compound  space group  system  functional  remark  result
β-Ga$_2$O$_3$  -  lithium–zinc complex ($\mathrm{Li_{i}}$–$\mathrm{Zn_{Ga}}$), charge +2, spin 1, on the Ga site with 4 O at a mean 1.84 Å, about Cs symmetry, nucleus: Ga with 6 O at 1.92 to 2.06 Å, 2.02 Å from the atom with the most spin, mean of 2 alike  DD-PBE0 on HSE06 geometries  -  quadrupole coupling eQVzz/h of ⁶⁹Ga 12.1 MHz; net spin on the atom (in its Voronoi cell) -0.006 electrons
wurtzite GaN  P63mc  interstitial Ir, charge +2, spin 1/2, about Cs symmetry, nucleus: Ga with 4 N at 1.89 to 2.12 Å and 1 Ir at 2.54 Å, 2.54 Å from the atom with the most spin  hybrid DFT (HSE06)  this charge is never the stable one  quadrupole coupling eQVzz/h of ⁶⁹Ga 53.9 MHz; field-gradient asymmetry η 0.31; net spin on the atom (in its Voronoi cell) 0.001 electrons; net s spin on the atom (in its PAW sphere) -0.003 electrons; net p spin on the atom (in its PAW sphere) -0.005 electrons; net d spin on the atom (in its PAW sphere) 0.007 electrons